First-principles data

Within DFT-r2SCAN, half-Heusler NbIrSn (remark: signs depend on the cell's orientation) is found to have a second-harmonic coefficient (d14) of 144 pm/V.
rhombohedral AuScS₂ in R3m, no. 160 was studied in DFT-r2SCAN (remark: signs depend on the cell's orientation), where its second-harmonic coefficient (d33) equals -41.2 pm/V, its second-harmonic coefficient (d31) equals -20.5 pm/V and its second-harmonic coefficient (d22) equals 2.85 pm/V.
Within DFT-r2SCAN, monoclinic TeOF₂ in P2₁, no. 4 (remark: signs depend on the cell's orientation) is found to have a second-harmonic coefficient (d22) of -0.87 pm/V, a second-harmonic coefficient (d14) of 0.78 pm/V, a second-harmonic coefficient (d23) of -0.75 pm/V and a second-harmonic coefficient (d16) of 0.19 pm/V.
Sc3AsO7 in C2221 was studied in DFT-r2SCAN (remark: signs depend on the cell's orientation), where its second-harmonic coefficient (d14) equals 0.04 pm/V.